monoclinic HfO2 [P21/c], F on O's site next to Zr on Hf's site, charge +1, on the O site with 3 Hf at 2.04 to 2.14 Å
functional: r²SCAN
Bader charge of O (one atom 2.0 Å from the defect's centre, the lower in value of 2 sorts there): -1.36 e
Bader charge of O (one atom 2.0 Å from the defect's centre, the higher in value of 2 sorts there): -1.30 e
Bader charge of O (one atom 2.2 Å from the defect's centre): -1.30 e
Bader charge of O (one atom 2.4 Å from the defect's centre): -1.35 e
Bader charge of Hf (one atom 2.7 Å from the defect's centre): 2.65 e
Bader charge of Hf (one atom 2.8 Å from the defect's centre): 2.67 e

hydroxylated α-cristobalite SiO2(101) with 4.9 single silanols per nm², reaction O-SiH2(NEt2)* + OH → O-SiH2(OH)* + NEt2 (ligand's substitution by a radical; following O-H* + SiH2(NEt2)2 → O-SiH2(NEt2)* + HNEt2; the grafted Si is bonded to one O of the surface), 1.63 nm² cell
functional: r2SCAN+rVV10
zero-point correction to the reaction energy (from the separated reactants to the separated products): 0.03 eV